Computed values

With r2SCAN+rVV10, we obtain for Cd2Zn5Cl12 (Cm, No. 8) an E_f of -1.31 eV per atom.